Simulation summary

crystal; space group; system; functional; remark; result
ordered W0.5Mo0.5Ru3; No. 187; uniaxial [1-100] strain of -1.5%; PET-OMAD-S (machine-learned potential); -; volume 14 Å³ per atom
SnSiO4; Cmmm; -3% biaxial strain in the (001) plane; PBE; without LO-TO splitting; top optical phonon 863 cm⁻¹